Within DFT-r2SCAN, Ca2AuZn5 (Cmcm) is found to have an unscreened free-electron (Drude) plasma energy of 4.41 eV, a smallest eigenvalue of the unscreened plasma frequency tensor of 3.57 eV, a lowest volume plasmon energy E_p of 11.04 eV, a −ε_1/ε_2 at 633 nm of 1.0, a solar energy absorption of an opaque layer of 25 % and a luminous transmittance T_lum for a 10 nm thin film of 28 %.

primitive tetragonal LuRh4B4 was studied in DFT-r2SCAN, where its unscreened free-electron (Drude) plasma energy equals 3.76 eV, its −ε_1/ε_2 at 633 nm equals 0.02, its solar energy absorption of an opaque layer equals 44 %, its luminous transmittance T_lum for a 10 nm thin film equals 24 % and its interband ε_2 averaged over 800–2500 nm equals 32.

Within DFT-r2SCAN, Au5 In3 (Cmcm) is found to have an unscreened free-electron (Drude) plasma energy of 5.50 eV, a smallest eigenvalue of the unscreened plasma frequency tensor of 5.31 eV, a lowest volume plasmon energy E_p of 10.16 eV, a −ε_1/ε_2 at 633 nm of 1.3, a solar energy absorption of an opaque layer of 20 % and a luminous transmittance T_lum for a 10 nm thin film of 20 %.

Within DFT-r2SCAN, Ca6 In5 Zn1 (Cmmm) is found to have an unscreened free-electron (Drude) plasma energy of 5.46 eV, a smallest eigenvalue of the unscreened plasma frequency tensor of 4.55 eV, a lowest volume plasmon energy E_p of 10.76 eV, a −ε_1/ε_2 at 633 nm of 0.72, a solar energy absorption of an opaque layer of 33 % and a luminous transmittance T_lum for a 10 nm thin film of 36 %.

Al4 Ir5 Ta1 (P4/mmm) was studied in DFT-r2SCAN, where its unscreened free-electron (Drude) plasma energy equals 5.33 eV, its smallest eigenvalue of the unscreened plasma frequency tensor equals 5.20 eV, its solar energy absorption of an opaque layer equals 47 %, its luminous transmittance T_lum for a 10 nm thin film equals 30 %, its spectral extent of optical hyperbolicity equals 0.00 eV and its interband ε_2 averaged over 800–2500 nm equals 16.

Ca4RhCu (C2/c) was studied in DFT-r2SCAN, where its unscreened free-electron (Drude) plasma energy equals 2.79 eV, its smallest eigenvalue of the unscreened plasma frequency tensor equals 2.59 eV, its lowest volume plasmon energy E_p equals 9.73 eV, its −ε_1/ε_2 at 633 nm equals 0.73, its solar energy absorption of an opaque layer equals 38 % and its luminous transmittance T_lum for a 10 nm thin film equals 45 %.

Within DFT-r2SCAN, Ir1 Pd3 Y4 (Pmm2) is found to have an unscreened free-electron (Drude) plasma energy of 4.19 eV, a smallest eigenvalue of the unscreened plasma frequency tensor of 3.02 eV, a lowest volume plasmon energy E_p of 11.36 eV, a −ε_1/ε_2 at 633 nm of 0.04, a solar energy absorption of an opaque layer of 44 % and a luminous transmittance T_lum for a 10 nm thin film of 28 %.

Within DFT-r2SCAN, La1 Pd5 Sn2 (Immm) is found to have an unscreened free-electron (Drude) plasma energy of 4.11 eV, a smallest eigenvalue of the unscreened plasma frequency tensor of 3.40 eV, a lowest volume plasmon energy E_p of 11.54 eV, a solar energy absorption of an opaque layer of 44 %, a luminous transmittance T_lum for a 10 nm thin film of 30 % and a spectral extent of optical hyperbolicity of 0.00 eV.

Sc4Ga2Al5 (P2/m) was studied in DFT-r2SCAN, where its unscreened free-electron (Drude) plasma energy equals 3.59 eV, its smallest eigenvalue of the unscreened plasma frequency tensor equals 3.09 eV, its lowest volume plasmon energy E_p equals 14.78 eV, its solar energy absorption of an opaque layer equals 42 %, its luminous transmittance T_lum for a 10 nm thin film equals 22 % and its spectral extent of optical hyperbolicity equals 0.00 eV.

In1 Mg1 Pt1 (P-62m) was studied in DFT-r2SCAN, where its unscreened free-electron (Drude) plasma energy equals 5.72 eV, its smallest eigenvalue of the unscreened plasma frequency tensor equals 4.86 eV, its lowest volume plasmon energy E_p equals 12.42 eV, its −ε_1/ε_2 at 633 nm equals 1.0, its solar energy absorption of an opaque layer equals 27 % and its luminous transmittance T_lum for a 10 nm thin film equals 26 %.

Within r2SCAN+rVV10, Bi1 Hf1 Sb1 Zr1 (P-3m1) is found to have an unscreened free-electron (Drude) plasma energy of 2.34 eV, a smallest eigenvalue of the unscreened plasma frequency tensor of 1.87 eV, a lowest volume plasmon energy E_p of 17.08 eV, a solar energy absorption of an opaque layer of 48 %, a luminous transmittance T_lum for a 10 nm thin film of 30 % and a spectral extent of optical hyperbolicity of 0.00 eV.

Within DFT-r2SCAN, Cu1 Pd1 Rh1 Sc1 (Pmmm) is found to have an unscreened free-electron (Drude) plasma energy of 4.70 eV, a smallest eigenvalue of the unscreened plasma frequency tensor of 4.04 eV, a lowest volume plasmon energy E_p of 9.15 eV, a solar energy absorption of an opaque layer of 44 %, a luminous transmittance T_lum for a 10 nm thin film of 12 % and a spectral extent of optical hyperbolicity of 0.00 eV.

Ge3 La2 P1 Pt4 (Pm) was studied in DFT-r2SCAN, where its unscreened free-electron (Drude) plasma energy equals 4.47 eV, its smallest eigenvalue of the unscreened plasma frequency tensor equals 3.29 eV, its lowest volume plasmon energy E_p equals 15.22 eV, its −ε_1/ε_2 at 633 nm equals 0.13, its solar energy absorption of an opaque layer equals 45 % and its luminous transmittance T_lum for a 10 nm thin film equals 38 %.

Within DFT-r2SCAN, Co1 Hf3 Ru2 (P4/mmm) is found to have an unscreened free-electron (Drude) plasma energy of 4.22 eV, a smallest eigenvalue of the unscreened plasma frequency tensor of 4.15 eV, a lowest volume plasmon energy E_p of 13.02 eV, a solar energy absorption of an opaque layer of 49 %, a luminous transmittance T_lum for a 10 nm thin film of 23 % and a spectral extent of optical hyperbolicity of 0.00 eV.

Within DFT-r2SCAN, B1 Ni2 Pd1 (Cmcm) is found to have an unscreened free-electron (Drude) plasma energy of 4.59 eV, a smallest eigenvalue of the unscreened plasma frequency tensor of 4.36 eV, a lowest volume plasmon energy E_p of 21.35 eV, a −ε_1/ε_2 at 633 nm of 0.52, a solar energy absorption of an opaque layer of 34 % and a luminous transmittance T_lum for a 10 nm thin film of 27 %.

Hf1 Mg1 (R-3m) was studied in DFT-r2SCAN, where its unscreened free-electron (Drude) plasma energy equals 3.90 eV, its smallest eigenvalue of the unscreened plasma frequency tensor equals 2.75 eV, its lowest volume plasmon energy E_p equals 14.73 eV, its −ε_1/ε_2 at 633 nm equals 0.03, its solar energy absorption of an opaque layer equals 37 % and its luminous transmittance T_lum for a 10 nm thin film equals 16 %.